Computed values

## LiBiV4O12 (P-1), at 7.5 GPa
LDA+U results
mean atomic volume: 11 Å³ per atom

## MgCd2HgS4 (P3m1)
PET-OMat-S (machine-learned potential) results
polycrystalline shear modulus in the Voigt-Reuss-Hill approximation: 17.08 GPa
Hill Young's modulus EH: 46.25 GPa
second-order elastic constant C11: 77.08 GPa
second-order elastic constant C12: 44.96 GPa
second-order elastic constant C13: 36.54 GPa
second-order elastic constant C33: 84.41 GPa